Calculated properties

Task: estimate the PET-OMat-S+D3(BJ) (machine-learned potential) result for cadmium manganese zinc sulfide (CdMnZnS3) (Imm2) ((001)-plane biaxial strain: +0.75%).
Answer: E(ε) − E(0) 0.450 meV/atom and mean in-plane stress (negative in compression) 0.415 GPa

Q: What does PBE give for Na2BiSbO6 (R3) (remark: doubtful)?
A: The hole effective mass (harmonic mean over directions) is 6.441 m0.

Q: What does r2SCAN give for TiSi2O6 (C222)?
A: The formation energy from the elements is -3.06 eV per atom.

Task: estimate the PBE result for KInTe2 (I4/mcm).
Answer: hole effective mass (harmonic mean over directions) 0.643 m0